Simulation summary

r²SCAN predicts that an O atom (bonded to 2 In and 2 Zn; to 1 In and 2 Zn without the defect; 1.82 Å from the defect) at an O vacancy holding two H (charge +2; as one H on metal and a hydroxyl; the missing O was bonded to 1 In, 1 Ga and 2 Zn; nearest metals Ga at 1.8 Å, Zn at 2.1 Å, In at 2.3 Å, Zn at 2.5 Å and Zn at 3.3 Å) in a-InGaZnO4 (cooling rate 270 K/ps) (remark: not checked against measurements; a learned potential made the glass; without the cell's charged background, about 0.2 eV higher per unit of positive charge; with the core hole its sign may differ) has an initial-state oxygen 1s core-electron binding energy minus its mean value in the film without defects of 0.38 eV and a change in the atom's initial-state O 1s binding energy on introducing the defect of 0.83 eV.